Simulation summary

rhombohedral Ti15MnC10 [#160] / r2SCAN / modulus of rigidity: 120 GPa / elastic modulus (E): 291 GPa
CuFeRh$_{2}$O$_{5}$ (copper iron rhodium oxide) [P$\bar{6}$m2, No. 187] / r2SCAN+U / stabilization energy of the most stable spin configuration found, collinear or not, relative to the trial's own configuration: 19.1 meV per magnetic atom / energy gain of noncollinear order at fixed geometry: 23.7 meV per magnetic atom / spin-spin angle θ$_{ij}$ of the nearest noncollinear pair: 120 deg / stabilisation energy of non-collinear magnetic order with respect to the lowest-energy collinear order: 19.1 meV per magnetic atom / energy lowering from the most stable planar or collinear to a non-coplanar spin structure: 0.0 meV per magnetic atom / magnetization allowing for noncollinear spins: 0.00 T
antimony arsenide (SbAs) [R$\bar{3}$m, No. 166] / rev-vdW-DF2 / magnetization M: 0.00 Bohr magnetons per atom
Mn$_{22}$RuB$_{6}$ (manganese ruthenium boride) [Cm, No. 8], (100)-oriented surface / r2SCAN / surface formation energy: 2.15 J/m²
CrIr$_{2}$MoO$_{10}$ (chromium iridium molybdenum oxide) [P1, No. 1] / r2SCAN / largest local moment: 0.94 μ_B / saturation magnetic polarisation J$_{s}$: 0.14 T / modulus of the electron spin polarization P(E$_{F}$): 32 %
Ga2V3S6 [P-3] / r2SCAN+rVV10 / calculated smallest direct band-gap energy E$_{g}$,dir: 0.49 eV / calculated band gap in the presence of spin-orbit coupling: 0.42 eV
intermetallic Sc$_{2}$Mn$_{7}$ [P1, No. 1] / r2SCAN / D$_{calc}$: 5.35 g/cm³ / energy of cohesion: 3.48 eV atom⁻¹ / density of states at the Fermi level: 0.343 per eV per atom
Co$_{8}$Mg$_{3}$LiCsSi$_{16}$O$_{40}$F$_{8}$ [C2/m, No. 12] / r2SCAN+U+rVV10 / average volume per atom: 12.7 Å³ per atom
intermetallic Co$_{2}$FeAl(331) surface [Fm$\bar{3}$m, No. 225] / r2SCAN / surface formation energy: 2.79 J/m²
Ga$_{2}$MoSe$_{6}$ (gallium molybdenum selenide) [P1, No. 1] / r2SCAN+rVV10 / magnetization M: 0.01 Bohr magnetons per atom
Y$_{2}$PtSe$_{5}$ (yttrium platinum selenide) [P$\bar{3}$, No. 147] / r2SCAN+rVV10 / magnetization M: 0.00 Bohr magnetons per atom
AuNbSe$_{4}$ (gold niobium selenide) [C2/m, No. 12] / r2SCAN+rVV10 / average volume per atom: 23.2 Å³ per atom
PrMn$_{2}$Si$_{2}$ (praseodymium manganese silicide) [I4/mmm, No. 139], (105)-oriented surface / r2SCAN / workfunction: 3.58 eV
SnGeO [Cmcm, No. 63] / r2SCAN+rVV10 / formation energy: -0.72 eV atom⁻¹
intermetallic Lu$_{2}$Bi$_{3}$ [P4/nmm, No. 129] / r2SCAN+rVV10 / formation energy: -0.64 eV atom⁻¹
La2I2Br [C2/m] / r2SCAN+D4 / magnetization M: 0.00 Bohr magnetons per atom
intermetallic Mn$_{4}$Al$_{11}$(010) surface [P$\bar{1}$, No. 2] / r2SCAN / workfunction: 4.33 eV
niobium monofluoride (NbF) [P$\bar{1}$, No. 2] / r2SCAN / average volume per atom: 14.9 Å³ per atom
LaAuS (lanthanum gold sulfide) [P4/nmm, No. 129] / r2SCAN+rVV10 / formation energy: -1.69 eV atom⁻¹
Nb$_{2}$Fe$_{2}$Lu$_{2}$Sr$_{3}$As$_{2}$N$_{6}$S(001) surface [I4mm, No. 107] / r2SCAN / surface formation energy: 0.54 J/m²
Ni$_{3}$FeGe$_{3}$As [Pm, No. 6] / r2SCAN / modulus of rigidity: 73 GPa / elastic modulus (E): 186 GPa
PtSrAs$_{2}$O$_{5}$ [Pmmn, No. 59] / r2SCAN / average volume per atom: 15.6 Å³ per atom
intermetallic NdHfAl$_{2}$ [R$\bar{3}$m, No. 166] / r2SCAN / average volume per atom: 21.8 Å³ per atom
copper(I) ferrite (CuFeO$_{2}$) [I$\bar{4}$m2, No. 119] / r2SCAN+U / D$_{calc}$: 4.43 g/cm³ / energy above the lowest-energy combination of other phases: 120 meV atom⁻¹ [experiment: CuFeO2 (delafossite, R-3m): density 5.41 g/cm³]